cubic Sc2O3 [Ia-3], N on O's site next to a vacancy of Sc, charge 0, C1 symmetry | PBEsol at r2SCAN's lattice | length of the defect's N-O bond: 1.251 Å
ordered Hf0.5Zr0.5O2 [Pc, no. 7], La_Hf-N_O, polar orthorhombic phase, alternating Hf and Zr (001) planes, 0 charge state, 4-fold coordinated O site, C1 symmetry | r²SCAN | length of the defect's N-O bond: 1.518 Å | net μ_spin: 0 Bohr magnetons
monoclinic Ga2O3, point defect N_O, +1 charge state, 3-fold coordinated O site, Cs symmetry | HSE06 at r2SCAN's lattice | length of the defect's N-O bond: 1.515 Å